Computed values

SiO2 on fully strained Si0.75Ge0.25(001) (a∥ = a_Si), Si dangling bond (backed by two Si and one Ge, a centre of the Pb family) near the interface, 0.9 Å into the Si0.75Ge0.25 from interface 1, total charge 0, reaction: Si-F + H2O → Si-OH + HF | r2SCAN + harmonic transition-state theory (remark: one path at one site in one model; only H's modes are counted, with one too many at the saddle; no tunnelling; not checked against measurements) | hydrogen-to-deuterium isotope effect on the backward reaction rate at 125 °C 1.7 | hydrogen-to-deuterium isotope effect on the backward reaction rate at 400 °C 1.4
a Si dangling bond (backed by two Si and one O) near the interface of HfO2 on Si(001), 0.4 Å into the Si from interface 1, the upper (001) face of Si against HfO2, total charge 0, reaction: Si-H + NH3 → Si-NH2 + H2 | r2SCAN + harmonic transition-state theory (remark: one path at one site in one model; the products have a lower arrangement; only H's modes are counted; no tunnelling; not checked against measurements) | hydrogen-to-deuterium isotope effect on the backward reaction rate at 125 °C 0.9 | hydrogen-to-deuterium isotope effect on the backward reaction rate at 400 °C 1.3